First-principles data

Within HSE12s, Ga at the Al position (8-fold site) in HfNi₄Al₃ (space group #166) (1/12 substitution) is found to have a density of states within about 0.4 eV of the Fermi level of 0.384 states/eV per atom.